Calculated properties

At the r²SCAN molecular dynamics level, the recoil ejection of HfF from the surface of initially bare amorphous HfO2, then modified (O replaced by 2 F: 10.0 per nm²) (kick along the outward normal to the group HfF as a whole with ligands that it shared with its neighbours, which has 3 Hf-O, 2 Hf-F and 1 F-Hf bonds to the surface and whose Hf lies 3.39 Å below the highest atom, 1.19 nm² cell at 0 K, one trajectory after a recoil of 18.36 eV, the departing fragment being the kicked atoms with any ligands that hung on them, less any that have broken away) (remark: may be off, as the trajectory didn't conserve energy well; a learned potential made the glass) shows a sphere-projected magnetic moment of the leaving fragment at 129.86 fs of 0.00 μB, a sphere-projected magnetic moment of the leaving fragment at 157.31 fs of 0.00 μB, a sphere-projected magnetic moment of the leaving fragment at 187.69 fs of 0.00 μB, a sphere-projected magnetic moment of the leaving fragment at 219.02 fs of 0.00 μB, a sphere-projected magnetic moment of the leaving fragment at 255.69 fs of 0.00 μB and a sphere-projected magnetic moment of the leaving fragment at 296.16 fs of 0.00 μB.